DFT results

Within HSE06 on r2SCAN geometries, an O atom (bonded to 3 In and 1 Ga; 3.36 Å from the defect) at an O vacancy (charge 0; the missing O was bonded to 2 In and 1 Ga; nearest metals Ga at 1.7 Å, In at 2.0 Å, In at 2.5 Å, Zn at 2.9 Å and In at 3.0 Å) in amorphous InGaZnO4 generated with a cooling rate of 270 K/ps (remark: such values missed their lab check; a learned potential made the glass) is found to have a ¹⁷O quadrupolar coupling constant C_Q of 2.08 MHz.

An O atom (bonded to 2 In, 1 Ga and 1 Zn; 2.91 Å from the defect) at an O vacancy (charge +2; the missing O was bonded to 1 Ga and 2 Zn; nearest metals Zn at 1.9 Å, Zn at 2.1 Å, Ga at 2.6 Å, Ga at 3.1 Å and Zn at 3.2 Å) in amorphous oxide with a metal composition of In:Ga:Zn = 1:1:2 was studied in LAK on r2SCAN geometries (remark: such values missed their lab check; a learned potential made the glass), where its ¹⁷O quadrupolar coupling constant C_Q equals 3.53 MHz.